DFT results

Crystal & Space group & System & Method & Result \\
\hline
hexagonal NSnZr2 & P63/mmc, no. 194 & - & HSE06 & E_form -1.20 eV atom⁻¹ \\
rhombohedral HgInPTe & R3m, no. 160 & - & PBEsol & density of states within about 0.2 eV of the Fermi energy 0.039 states/eV per atom \\
triclinic Co4MgSe3Te2 & P1, no. 1 & - & HSE06 & density of states within about 0.2 eV of the Fermi energy 0.135 states/eV per atom; spin polarization around the Fermi energy 97.94 %; largest atomic spin magnetic moment 1.929 Bohr magnetons \\
Mn5Al2 & C2/m & at 6 GPa & r2SCAN+rVV10 & density of states within about 0.2 eV of the Fermi energy 0.818 states/eV per atom \\